First-principles data

At the HSE level, Na₅AuBr₂Cl₂ (C2/m) shows an average distance from Cl to its 6 nearest neighbors of 2.879 Å and an average distance from Br to its 6 nearest neighbors of 2.965 Å.